HfAc2N2Se2 (space group I4/mmm) / r2SCAN / E_onset (α = 10 μm⁻¹) 2.923 eV / spectral reflectance at 589 nm 24.84 % / index of refraction n for 589 nm light 2.971 / 589 nm extinction coefficient 0.204 / index of refraction n for 193 nm light 2.658 / 193 nm extinction coefficient 2.023
ZnCN2 (space group R-3m) / TM / E_onset (α = 10 μm⁻¹) 4.111 eV / spectral reflectance at 589 nm 16.78 % / index of refraction n for 589 nm light 2.388 / 589 nm extinction coefficient 0.000 / index of refraction n for 193 nm light 2.001 / 193 nm extinction coefficient 1.254
GaPtTiLi (space group F-43m) / HSE06 / E_onset (α = 10 μm⁻¹) 2.202 eV / spectral reflectance at 589 nm 48.89 % / index of refraction n for 589 nm light 5.648 / 589 nm extinction coefficient 0.093 / index of refraction n for 193 nm light 2.277 / 193 nm extinction coefficient 2.828
GeH4 (space group C2/c) / RS-DDH / E_onset (α = 10 μm⁻¹) 4.657 eV / spectral reflectance at 589 nm 11.34 % / index of refraction n for 589 nm light 2.015 / 589 nm extinction coefficient 0.000 / index of refraction n for 193 nm light 1.932 / 193 nm extinction coefficient 1.256
Zn3CdO4 (space group R-3m), under biaxial strain of +2% in the (0001) plane / HSE06 / E_onset (α = 10 μm⁻¹) 3.585 eV / spectral reflectance at 589 nm 14.04 % / index of refraction n for 589 nm light 2.199 / 589 nm extinction coefficient 0.001 / index of refraction n for 193 nm light 2.244 / 193 nm extinction coefficient 0.682
HfMgF6 (space group P-31c) / PBEsol / E_onset (α = 10 μm⁻¹) 7.758 eV / spectral reflectance at 589 nm 3.768 % / index of refraction n for 589 nm light 1.482 / 589 nm extinction coefficient 0.000 / index of refraction n for 193 nm light 1.672 / 193 nm extinction coefficient 0.000
BaSiF6 (space group R-3), fixed SrSiF6 cell / r2SCAN / E_onset (α = 10 μm⁻¹) 9.509 eV / spectral reflectance at 589 nm 3.466 % / index of refraction n for 589 nm light 1.458 / 589 nm extinction coefficient 0.000 / index of refraction n for 193 nm light 1.536 / 193 nm extinction coefficient 0.000
Ga4BaO7 (space group Pmn21) / PBEsol / E_onset (α = 10 μm⁻¹) 3.963 eV / spectral reflectance at 589 nm 10.94 % / index of refraction n for 589 nm light 1.988 / 589 nm extinction coefficient 0.000 / index of refraction n for 193 nm light 2.110 / 193 nm extinction coefficient 0.599
Al2F3 (space group C2/m), fixed In2F3 cell / evGW@r2SCAN / E_onset (α = 10 μm⁻¹) 2.783 eV / spectral reflectance at 589 nm 18.00 % / index of refraction n for 589 nm light 2.474 / 589 nm extinction coefficient 0.000 / index of refraction n for 193 nm light 1.144 / 193 nm extinction coefficient 1.047
TiZrHf4N4O6 (space group Cm), under 2 GPa pressure / M06-2X / E_onset (α = 10 μm⁻¹) 6.778 eV / spectral reflectance at 589 nm 11.47 % / index of refraction n for 589 nm light 2.025 / 589 nm extinction coefficient 0.000 / index of refraction n for 193 nm light 2.499 / 193 nm extinction coefficient 0.000
Rb2PbCd2Se4 (space group C2/m), at 2 GPa / HSE06 / E_onset (α = 10 μm⁻¹) 3.209 eV / spectral reflectance at 589 nm 21.01 % / index of refraction n for 589 nm light 2.693 / 589 nm extinction coefficient 0.000 / index of refraction n for 193 nm light 1.891 / 193 nm extinction coefficient 1.576
ZnBa3As2O (space group P4/mmm), under 2 GPa pressure / PBEsol / E_onset (α = 10 μm⁻¹) 1.581 eV / spectral reflectance at 589 nm 26.82 % / index of refraction n for 589 nm light 2.965 / 589 nm extinction coefficient 0.697 / index of refraction n for 193 nm light 1.379 / 193 nm extinction coefficient 1.678
Pb3MgS2SeTe (space group I4mm), +0.8% strain applied along the [110] axis / r2SCAN0 / E_onset (α = 10 μm⁻¹) 2.821 eV / spectral reflectance at 589 nm 31.14 % / index of refraction n for 589 nm light 3.526 / 589 nm extinction coefficient 0.000 / index of refraction n for 193 nm light 1.479 / 193 nm extinction coefficient 2.200
CdNa2SiSe4 (space group I-42m) / PBEsol / E_onset (α = 10 μm⁻¹) 2.706 eV / spectral reflectance at 589 nm 21.99 % / index of refraction n for 589 nm light 2.757 / 589 nm extinction coefficient 0.147 / index of refraction n for 193 nm light 2.168 / 193 nm extinction coefficient 1.634
diamond cubic Si / r2SCAN / E_onset (α = 10 μm⁻¹) 2.868 eV / spectral reflectance at 589 nm 36.03 % / index of refraction n for 589 nm light 4.003 / 589 nm extinction coefficient 0.000 / index of refraction n for 193 nm light 1.001 / 193 nm extinction coefficient 2.835; vs observed: refractive index = 3.42 (mid-infrared)
AgGaO2 (space group Pna21), -1% biaxial strain in the (100) plane / HSE06 / E_onset (α = 10 μm⁻¹) 3.628 eV / spectral reflectance at 589 nm 15.80 % / index of refraction n for 589 nm light 2.288 / 589 nm extinction coefficient 0.242 / index of refraction n for 193 nm light 2.012 / 193 nm extinction coefficient 0.534
Ga2ZnS2TeSe (space group P1) / PBEsol / E_onset (α = 10 μm⁻¹) 2.318 eV / spectral reflectance at 589 nm 30.97 % / index of refraction n for 589 nm light 3.496 / 589 nm extinction coefficient 0.214 / index of refraction n for 193 nm light 1.822 / 193 nm extinction coefficient 2.256
Al6In2Sb5As3 (space group P3m1), under biaxial strain of -1.5% in the (0001) plane / TASK / E_onset (α = 10 μm⁻¹) 3.102 eV / spectral reflectance at 589 nm 27.32 % / index of refraction n for 589 nm light 3.188 / 589 nm extinction coefficient 0.071 / index of refraction n for 193 nm light 1.430 / 193 nm extinction coefficient 2.675
Lu2S3 (space group Pnma) / CAM-B3LYP / E_onset (α = 10 μm⁻¹) 5.268 eV / spectral reflectance at 589 nm 17.86 % / index of refraction n for 589 nm light 2.464 / index of refraction n for 193 nm light 3.211 / 193 nm extinction coefficient 0.620
AgCr3O8 (space group C2/m) / PBEsol / E_onset (α = 10 μm⁻¹) 1.111 eV / spectral reflectance at 589 nm 26.01 % / index of refraction n for 589 nm light 2.683 / 589 nm extinction coefficient 0.970 / index of refraction n for 193 nm light 1.645 / 193 nm extinction coefficient 1.181
SiSe2 (space group Ibam), under 6 GPa pressure / LAK / E_onset (α = 10 μm⁻¹) 3.478 eV / spectral reflectance at 589 nm 21.70 % / index of refraction n for 589 nm light 2.744 / 589 nm extinction coefficient 0.000 / index of refraction n for 193 nm light 3.076 / 193 nm extinction coefficient 1.891
GaAl6ScN8 (space group P3m1), +2.4% strain applied along the [0001] axis / r2SCAN / E_onset (α = 10 μm⁻¹) 4.242 eV / spectral reflectance at 589 nm 14.64 % / index of refraction n for 589 nm light 2.239 / 589 nm extinction coefficient 0.000 / index of refraction n for 193 nm light 2.688 / 193 nm extinction coefficient 0.741
PdSrH6 (space group R-3m) / rMS-RPBEl / E_onset (α = 10 μm⁻¹) 3.238 eV / spectral reflectance at 589 nm 16.74 % / index of refraction n for 589 nm light 2.385 / 589 nm extinction coefficient 0.000 / index of refraction n for 193 nm light 1.555 / 193 nm extinction coefficient 0.881
Sn3PbO8 (space group Pm), +2% biaxial strain in the (001) plane, other dimensions held / SCAN+rVV10 / E_onset (α = 10 μm⁻¹) 2.357 eV / spectral reflectance at 589 nm 18.71 % / index of refraction n for 589 nm light 2.459 / 589 nm extinction coefficient 0.367 / index of refraction n for 193 nm light 1.910 / 193 nm extinction coefficient 0.643